Simulation summary

With r2SCAN+D3(BJ), we obtain for CuSnO2 (space group P4mm) a density of states N(E) averaged over approximately EF ± 0.2 eV of 0.377 states/eV per atom and a mean Fermi speed of 3.680 10⁵ m/s.

With DFT-PBEsol, we obtain for a Zr2NbCN2(010) slab (space group Imm2) (film thickness 9.1 Å) a density of states N(E) averaged over approximately EF ± 0.2 eV of 0.388 states/eV per atom.

With DFT-PBE, we obtain for a film, in (100) orientation, of Ni2GeSi (approx. thickness 9 Å, Pt instead of the outermost Ge) a density of states N(E) averaged over approximately EF ± 0.2 eV of 0.544 states/eV per atom.

With DFT-PBEsol, we obtain for the (110) surface of B2 ScRu (space group Pm-3m) (13.6 Å film) a density of states N(E) averaged over approximately EF ± 0.2 eV of 0.906 states/eV per atom.

With DFT (r2SCAN), we obtain for a L12 ScAl3(111) slab (space group Pm-3m) (film thickness 7.1 Å) a density of states N(E) averaged over approximately EF ± 0.2 eV of 0.504 states/eV per atom.

With AM05, we obtain for the (010) surface of W2GeSi3 (space group Amm2) (9.1 Å film) (remark: doubtful) a density of states N(E) averaged over approximately EF ± 0.2 eV of 0.485 states/eV per atom.

With WC, we obtain for a film, in (110) orientation, of Fe (approx. thickness 8 Å, Ru instead of the outermost Fe) a density of states N(E) averaged over approximately EF ± 0.2 eV of 1.313 states/eV per atom, a spin polarization P close to the Fermi level of 2.34 % and a maximum spin magnetic moment on a single atom of 2.490 μ_B.

With BLYP, we obtain for Cu3Sn (space group P63/mmc) (remark: doubtful) a density of states N(E) averaged over approximately EF ± 0.2 eV of 0.281 states/eV per atom.

With DFT-PBEsol, we obtain for a RuCoPtNi(110) slab (space group P4mm) (film thickness 3.7 Å) a density of states N(E) averaged over approximately EF ± 0.2 eV of 1.492 states/eV per atom, a spin polarization P close to the Fermi level of -5.08 % and a maximum spin magnetic moment on a single atom of 1.583 μ_B.

With DFT-PBEsol, we obtain for a ZrTiC(11-20) slab (space group R3m) (film thickness 4.8 Å) a density of states N(E) averaged over approximately EF ± 0.2 eV of 1.087 states/eV per atom.

Calculations on a TaAl(11-20) slab (space group P-6m2) (film thickness 7.3 Å) with WC yield a density of states N(E) averaged over approximately EF ± 0.2 eV of 0.672 states/eV per atom.

Calculations on a Pt2Mo-type VNi2(010) slab (film thickness 8.8 Å) with DFT-PBE yield a density of states N(E) averaged over approximately EF ± 0.2 eV of 1.265 states/eV per atom.

Calculations on the (110) surface of Au (space group Im-3m) (11.5 Å film) with PBE+rVV10L yield a density of states N(E) averaged over approximately EF ± 0.2 eV of 0.305 states/eV per atom.

With DFT (r2SCAN), we obtain for a rutile WO2(001) slab (space group P42/mnm) (film thickness 6.7 Å) (remark: doubtful) a density of states N(E) averaged over approximately EF ± 0.2 eV of 0.138 states/eV per atom.

Calculations on AgCuIn4 (space group I422) with AM05 yield a density of states N(E) averaged over approximately EF ± 0.2 eV of 0.388 states/eV per atom.

Calculations on zinc-blende GaBi with revPBE yield a density of states N(E) averaged over approximately EF ± 0.2 eV of 0.085 states/eV per atom.

With DFT-PBEsol, we obtain for Zr3CN2 (space group I4/mmm) a density of states N(E) averaged over approximately EF ± 0.2 eV of 0.274 states/eV per atom.

Calculations on SnSi2 (space group I4/mmm) with DFT-PBE yield a density of states N(E) averaged over approximately EF ± 0.2 eV of 0.456 states/eV per atom and a mean Fermi speed of 12.43 10⁵ m/s.

Calculations on a CsCl-type RuAl(110) slab (film thickness 8.4 Å) with WC yield a density of states N(E) averaged over approximately EF ± 0.2 eV of 0.863 states/eV per atom.

With DFT-PBE, we obtain for a CoCu(11-20) slab (space group P-6m2) (film thickness 7.5 Å) a density of states N(E) averaged over approximately EF ± 0.2 eV of 1.070 states/eV per atom, a spin polarization P close to the Fermi level of -67.18 % and a maximum spin magnetic moment on a single atom of 1.866 μ_B.

With DFT-PBE, we obtain for a TiMoN(100) slab (space group I-4m2) (film thickness 8.5 Å) a density of states N(E) averaged over approximately EF ± 0.2 eV of 0.753 states/eV per atom.

Calculations on SrGaAl2As (space group P3m1) with DFT (LDA) yield a density of states N(E) averaged over approximately EF ± 0.2 eV of 0.246 states/eV per atom.

Calculations on an orthorhombic PtSi(010) slab (space group Pnma) (film thickness 3.6 Å) with DFT-PBEsol yield a density of states N(E) averaged over approximately EF ± 0.2 eV of 0.615 states/eV per atom.

Calculations on a ZrTi2N3(10-10) slab (space group P-3m1) (film thickness 10.6 Å) with DFT-PBEsol yield a density of states N(E) averaged over approximately EF ± 0.2 eV of 0.487 states/eV per atom.

With DFT-PBE, we obtain for hcp Mn (space group P63/mmc) a density of states N(E) averaged over approximately EF ± 0.2 eV of 1.428 states/eV per atom and a mean Fermi speed of 3.077 10⁵ m/s.

With DFT-PBE, we obtain for a CrFeTe2(10-10) slab (space group P-3m1) (film thickness 13.9 Å) a density of states N(E) averaged over approximately EF ± 0.2 eV of 0.750 states/eV per atom, a spin polarization P close to the Fermi level of 12.85 % and a maximum spin magnetic moment on a single atom of 3.274 μ_B.

Calculations on a GaPb2Sn2(100) slab (space group P2/c) (film thickness 18.3 Å) with DFT (LDA) yield a density of states N(E) averaged over approximately EF ± 0.2 eV of 0.394 states/eV per atom.

Calculations on a FeCo2(0001) slab (space group P-3m1) (film thickness 12.3 Å) with DFT-PBEsol yield a density of states N(E) averaged over approximately EF ± 0.2 eV of 1.277 states/eV per atom, a spin polarization P close to the Fermi level of -73.80 % and a maximum spin magnetic moment on a single atom of 2.561 μ_B.

Experimentally, NiO (Fm-3m) has an ordered moment of 2 μB (rock salt, for Ni). Calculations on rock-salt NiO with revPBE (remark: not the ground state) yield a density of states N(E) averaged over approximately EF ± 0.2 eV of 0.442 states/eV per atom, a mean Fermi speed of 2.659 10⁵ m/s, a spin polarization P close to the Fermi level of 14.15 % and a maximum spin magnetic moment on a single atom of 1.526 μ_B.

With DFT-PBE, we obtain for the (100) surface of CoAuSi2 (space group Pmn21) (5.3 Å film) a density of states N(E) averaged over approximately EF ± 0.2 eV of 0.509 states/eV per atom.

Calculations on WPI (space group P63mc) with DFT (LDA) yield a density of states N(E) averaged over approximately EF ± 0.2 eV of 0.226 states/eV per atom.

Calculations on a Ni2AuAlSb2(11-20) slab (space group R3m) (film thickness 4.2 Å) with DFT-PBEsol (remark: doubtful) yield a density of states N(E) averaged over approximately EF ± 0.2 eV of 0.717 states/eV per atom.